First-principles data

Calculations on an O atom (bonded to 2 In and 2 Zn; 3.82 Å from the defect) at interstitial H (charge +1; as a hydroxyl; nearest metals Ga at 2.5 Å, In at 2.7 Å, Zn at 3.0 Å, In at 3.2 Å and Ga at 3.6 Å) in amorphous InGaZnO4 quenched at 270 K/ps with r2SCAN meta-GGA (remark: such values missed their lab check; a learned potential made the glass) yield a nuclear quadrupole coupling constant C_Q of ¹⁷O of -1.27 MHz and an EFG tensor asymmetry of 0.70.